DFT results

formula & space group & system & theory & remark & result \\
\hline
Ti3Au2In & P4/mmm & external pressure of 16 GPa & PET-OMat-S (machine-learned potential) & - & volume 16 Å^3/atom \\
anti-ThCr2Si2-type Gd2BiO2 & - & - & GGA-PBEsol & - & volume 20 Å^3/atom \\
CoP2O6 (cobalt(II) metaphosphate) & P-31m & - & optPBE-vdW & not the ground state & bulk modulus B0 185 GPa \\
R-diniobium pentoxide & - & - & GLLB-SC & - & directionally averaged hole effective mass (harmonic mean) 2.382 m_e \\
Zr3Co3Zn2Hg & Amm2 & -3% biaxial strain in the (001) plane & HISS & - & calculated band gap 0.0 eV \\
C8H7BrO2 & P-1 & under biaxial strain of +2% in the (001) plane & r2SCAN+D3(BJ) & - & electron effective mass m* 6.39 m_e \\
SiGeS4 & P2221 & - & PBEsol+D3 & doubtful: it includes the strain energy of another functional's geometry & energy difference ΔE with respect to the I-4 ordered configuration 4.016 meV per atom \\
VTi2S2Se4 & P3m1 & - & r2SCAN+D3(BJ) & - & density 4.608 g/cm3; mean distance to the closest neighbouring atom 2.499 Å; lattice constant a 3.383 Å; unit-cell edge length c 19.15 Å; average of the 6 shortest interatomic distances from the V site 2.420 Å \\
Cd4AtI7 & Cm & - & rVV10 & - & volume 37 Å^3/atom \\
Ru2Ni6Si3Ge & Pm & under biaxial strain of +1% in the (100) plane & DFT-LDA & - & calculated band gap 0.0 eV \\
Ta5Ru & C2/m & under biaxial strain of -1% in the (001) plane & r2SCAN meta-GGA & - & D(E) averaged from about 0.2 eV below to about 0.2 eV above EF 0.687 states/eV per atom; strain-induced change in total energy 4.139 meV per atom; mean in-plane normal stress in the tension-positive convention -3.693 GPa \\
YGe2 & I4_1/amd & under biaxial strain of -2% in the (001) plane & HSE06 hybrid DFT & - & volume 21 Å^3/atom \\
Ta2NbWSe8 & Pmm2 & - & r2SCAN-L & doubtful: it includes the strain energy of another functional's geometry & E_f -0.8 eV/atom \\
NpAsTe & P4/nmm & uniaxial strain ε = +1% along [001] & BEEF-vdW & - & volume 26 Å^3/atom \\
YSc2SnC & P4/mmm & - & HSE06 hybrid DFT & - & bulk modulus B0 101 GPa \\
Fe7Pt9 & I4/mmm & - & EAM (force field) & not the ground state; doubtful: it relaxed to a cell whose proportions differ from the given one's by over 8% & volume 13 Å^3/atom \\